## orthorhombic IrSi
r2SCAN meta-GGA results
lowest mode Grüneisen parameter among Γ-point phonons above 50 cm⁻¹: 0.35
mode Grüneisen parameter of the highest-frequency zone-center phonon: 0.87
pressure coefficient dν/dP of the highest optical mode at Γ: 1.76 cm⁻¹ per GPa
maximum zone-center phonon frequency without the nonanalytic correction: 434 1/cm
pressure derivative of the highest Raman-active phonon frequency: 5.08 cm⁻¹ per GPa
bulk modulus from hydrostatic compression: 215 GPa

## MoAlGe (space group P3212)
r2SCAN meta-GGA results
lowest mode Grüneisen parameter among Γ-point phonons above 50 cm⁻¹: 0.23
mode Grüneisen parameter of the highest-frequency zone-center phonon: 1.54
pressure coefficient dν/dP of the highest optical mode at Γ: 3.23 cm⁻¹ per GPa
maximum zone-center phonon frequency without the nonanalytic correction: 365 1/cm
pressure derivative of the highest Raman-active phonon frequency: 3.11 cm⁻¹ per GPa
bulk modulus from hydrostatic compression: 174 GPa

## W2Si (space group Fddd)
r2SCAN meta-GGA results
lowest mode Grüneisen parameter among Γ-point phonons above 50 cm⁻¹: 1.20
mode Grüneisen parameter of the highest-frequency zone-center phonon: 1.62
pressure coefficient dν/dP of the highest optical mode at Γ: 2.83 cm⁻¹ per GPa
maximum zone-center phonon frequency without the nonanalytic correction: 525 1/cm
pressure derivative of the highest Raman-active phonon frequency: 2.83 cm⁻¹ per GPa
bulk modulus from hydrostatic compression: 300 GPa

## GaGe2Bi (space group I-42d)
r2SCAN+rVV10 results
lowest mode Grüneisen parameter among Γ-point phonons above 50 cm⁻¹: -0.26
mode Grüneisen parameter of the highest-frequency zone-center phonon: 1.63
pressure derivative of the highest Raman-active phonon frequency: 7.94 cm⁻¹ per GPa
pressure coefficient dν/dP of the highest optical mode at Γ: 7.94 cm⁻¹ per GPa
maximum zone-center phonon frequency without the nonanalytic correction: 268 1/cm
bulk modulus from hydrostatic compression: 55 GPa

## CsPO2F2 (space group Pnma)
r2SCAN meta-GGA results
lowest mode Grüneisen parameter among Γ-point phonons above 50 cm⁻¹: -0.02
mode Grüneisen parameter of the highest-frequency zone-center phonon: 0.09
pressure coefficient dν/dP of the highest optical mode at Γ: 7.32 cm⁻¹ per GPa
maximum zone-center phonon frequency without the nonanalytic correction: 1321 1/cm
pressure derivative of the highest Raman-active phonon frequency: 7.32 cm⁻¹ per GPa
bulk modulus from hydrostatic compression: 16 GPa